Calculations on wurtzite AlN with 8.33% Mg and 8.33% Ti on the cation sublattice ((0001) film, 0% biaxial strain, one Al40Mg4Ti4N48 SQS) with DFT-r2SCAN (remark: not checked against measurements) yield an a-axis length of 3.151 angstrom and a unit-cell dimension along the c axis of 4.987 angstrom.
With r2SCAN+rVV10, we obtain for anatase TiO2 with 3 Zr for Ti in 8 formula units (one quasi-random cell, stress-free, space group P2) (remark: not checked against measurements) a normalized projection of the VBM onto O atoms of 0.97 and a CBM Ti fraction of 0.94.
Calculations on the reaction Al(PMe3)2* + 3 F* → Al vacancy + AlF3(PMe3)2(g) at a top Al atom (originally bonded to 2 O and 2 F) on a-Al2O3 with an areal fluorine density of 7.2×10¹⁴ cm⁻² (1.11 nm² surface cell) with r2SCAN+rVV10 (remark: not checked against measurements; a state may be metastable; crowded by its periodic images; one patch of a glass that a learned potential made; the surface is metastable, as it has a lower form) yield a ΔE_des of the etch product of 2.89 eV.
With r2SCAN+rVV10//rev-vdW-DF2, we obtain for the surface reaction CH3CC(ads) → CH2CC(ads) + H(ads) on the Mo/N-terminated (001) plane of β-Mo2N (remark: the same calculation in rev-vdW-DF2 missed its lab check) an activation energy (E_a) relative to the adsorbed reactant state of 0.33 eV.
With one-shot HSE06 on r2SCAN+rVV10 orbitals and geometries, we obtain for a Wulff-shaped particle of α-PbO2-type (Pbcn) TiO2 (bare, from bulk and surface energies alone) (remark: the same calculation in r2SCAN+rVV10 missed its lab check; probably wrong, as the bulk phases come out in the wrong order) an equivalent sphere diameter above which it is more stable than the rutile (P42/mnm) phase (at that phase's density) of 67 nm.
Calculations on the step AlI2(ad) + [Ni(tmeda)Cl2](ad) → AlClI2(ad) + [Ni(tmeda)Cl](ad) at the Al/Ni-terminated (110) face of NiAl (tmeda: tetramethylethylenediamine) with harmonic transition-state theory on optB88-vdW//rev-vdW-DF2 (remark: the same calculation in rev-vdW-DF2 missed its lab check on barriers; a pose with a barely broken bond is lower; further bonds break past the saddle) yield a 300 °C reverse rate constant per site at unit coverages, log10(k/s⁻¹) of 3.0.
Calculations on a vacancy of O next to a vacancy of Zn in wurtzite ZnO in P63mc (charge +2, spin 1, about Cs symmetry, nucleus: Zn with 4 O at 1.94 to 2.01 Å, 2.01 Å from the atom with the most spin, mean of 2 alike, the lower in isotropic coupling's size of 2 such) with DFT-HSE06 (remark: the isotropic part lacks core polarization) yield a ⁶⁷Zn Fermi contact parameter a of -9.42 MHz and a Zn-67 anisotropic HFCC A_dip (A∥ = A_iso + 2A_dip) of -0.93 MHz.
Calculations on monoclinic (P21/c) ZrO2 with Al on 12.5% of the cation sites and Ta on 12.5% of the cation sites (stress-free, one quasi-random Zr24Al4Ta4O64 cell) with r2SCAN+rVV10 yield an ECN of O of 3.2 and a mean bond length at O sites of 2.090 angstrom.
With PBEsol on r2SCAN geometries, we obtain for Sb_Al at the unstable stacking fault along the 1/6[11-2] slip path on (111) in aluminum in Fm-3m, #225 (remark: not checked against measurements) an E_seg at the site nearest the fault plane, negative for binding of -0.182 eV.
With ωB97M-V without VV10//ωB97X-D3(BJ), we obtain for gaseous CoS2 (name: cobalt disulfide) (remark: a ground state's spin is unsure) an electric dipole moment of 0.01 D.
Calculations on CH2NH2 adsorbed on Al-terminated RuAl(100) with r2SCAN+rVV10//rev-vdW-DF2 (remark: the same calculation in rev-vdW-DF2 missed its lab check) yield an energy of formation from CH4(g), NH3(g) and H2(g) of 0.32 eV.
Calculations on a native aluminum interstitial in wurtzite aluminum nitride (charge-state-specific ground-state geometry) with DFT-HSE06 (remark: not checked against measurements) yield an ε(+1/0) − E_VBM at ΔV/V = -1.5% (hydrostatic) of 5.061 eV, an ε(+1/0) − E_VBM at ΔV/V = +1.5% (hydrostatic) of 4.990 eV, a defect level E(+1/0) − E_v, (001) biaxial strain of -2% of 5.130 eV, a defect level E(+1/0) − E_v, (001) biaxial strain of +2% of 4.888 eV, an ε(+1/0) − E_VBM for the lowest-energy orientation under [100] uniaxial stress at -1% strain of 5.060 eV and an ε(+1/0) − E_VBM for the lowest-energy orientation under [100] uniaxial stress at +1% strain of 5.019 eV.
With ωB97X-D3(BJ), we obtain for gaseous Mo(CF3)F5⁺ (doublet, rearranged, cation of: pentafluoro(trifluoromethyl)molybdenum) a Hirshfeld partial charge on molybdenum of 1.21 e and a Hirshfeld N_α − N_β for the Mo atom of 0.78.
Calculations on an ordered monolayer of the thiol C6HF5S (R-SH → RS* + ½ H2, R = pentafluorophenyl) on bare (111)-oriented gold surface (areal density 3.92 nm⁻², 2-molecule supercell) with BEEF-vdW on rev-vdW-DF2 geometries (remark: this kind of calculation missed its lab check; without the metal adatoms that real thiolates bind; such changes were mostly too negative; without the herringbone reconstruction) yield a ΔΦ of 0.59 eV.
Calculations on a magnesium–oxygen divacancy in periclase (magnesia) (charge -1, spin 1/2, about C4v symmetry, nucleus: O with 6 Mg at 2.09 to 2.14 Å, 2.09 Å from the atom with the most spin, mean of 4 alike) with DFT-HSE06 yield a ¹⁷O Fermi contact term of -22.1 MHz, a ¹⁷O dipolar hyperfine coupling T (A∥ = a_iso + 2T) of -3.57 MHz, a C_Q(¹⁷O) of -0.47 MHz, a η_Q of 0.82, a ∫(ρ↑ − ρ↓) dV over the atom's Voronoi cell of 0.025 electrons and an atomic s spin population ρ_s (PAW sphere) of 0.003 electrons.
Calculations on the gas-phase dissociative ionization e⁻ + TiCp(NMe2)3 → Ti(NMe2)3⁺ + Cp + 2 e⁻ with r2SCAN-D4//ωB97X-D3(BJ) (remark: not checked against measurements) yield a 0 K thermochemical threshold energy of 8.76 eV.